Computed values

Task: estimate the r2SCAN result for ZrAuAsO₅ (C2/c, No. 15).
Answer: ρ 6.192 g/cm3, ⟨dNN⟩ 1.828 Å, lattice parameter along the a axis 7.749 Å, b lattice parameter 8.649 Å, c lattice constant 8.019 Å and conventional unit cell angle β 117.8 deg

Task: estimate the PET-MAD-S 1.6 (machine-learned potential) result for ordered CdSn₀.₅Ge₀.₅N₂ (I4̄, No. 82).
Answer: ΔHf -0.01 eV/atom

Q: What does PBEsol give for YSeF (P63mc)?
A: The Debye temperature derived from elastic moduli is 289.0 K.

Task: estimate the PBEsol result for YMg₂SbO₆ (R3̄, No. 148).
Answer: directionally averaged hole effective mass (harmonic mean) 1.948 m₀, polycrystalline shear modulus in the Voigt-Reuss-Hill approximation 79.92 GPa, isotropic Young's modulus in the Voigt–Reuss–Hill (VRH) scheme 201.6 GPa, elastic stiffness coefficient c11 276.4 GPa and elastic stiffness coefficient c12 91.56 GPa